[DFT (r2SCAN)] HfScLaO₅ (space group C2/m): calculated minimum vertical gap between the valence and conduction bands = 4.24 eV
[DFT (r2SCAN)] BePbF₆ (space group P2₁/m): V_avg (vs. Li, lower cutoff 1.5 V) = 3.80 V, lithium storage capacity with a lower cutoff voltage of 1.5 V = 325 mAh/g, volume change on Li uptake down to 1.5 V = 26 %
[DFT (r2SCAN)] ordered Fe₃Ge₀.₅Si₀.₅ (space group P4/mmm): largest atom-resolved magnetic moment = 2.74 μ_B, volume magnetization μ_0M = 1.78 T, absolute value of the spin polarization at E_F = 49 %, min(E_non-FM) − E_FM = 98 meV per magnetic atom
[r2SCAN+U] Ti2Si2O7 (space group P21/c): bulk modulus K = 158 GPa
[r2SCAN+rVV10] Ni₂Bi₂S₅ (space group P2₁/m): magnetic moment per atom = 0.00 μ_B/atom
[DFT (r2SCAN)] WHfBaO₆ (space group Pnma): formation energy = -3.12 eV per atom
[DFT (r2SCAN)] PtNi₃ (space group P6₃/mmc): ρ = 12.90 g/cc, energy relative to the most stable decomposition products = 33 meV per atom, energy of cohesion = 4.97 eV per atom, electronic density of states at the Fermi level N(E_F) = 0.91 per eV per atom
[DFT-PBEsol] Mn₄CrC₃ (space group Cmcm): bulk modulus K = 213 GPa
[DFT (r2SCAN)] Fe₂Mn(130) surface (space group Cmcm): surface energy per unit area = 1.85 J/m^2
[hybrid DFT (HSE06)] YMnSiO5 (space group C2/c): mean altermagnetic spin-splitting energy calculated with the HSE06 hybrid functional = 0.081 eV
[r2SCAN+U] β′-molybdic anhydride (space group P2₁/c): formation energy = -1.90 eV per atom; vs lab value: MoO3 (molybdite, Pnma): formation enthalpy -745.2 kJ/mol (298 K)
[r2SCAN+rVV10] IrInFeS₅ (space group C2/m): formation energy = -0.49 eV per atom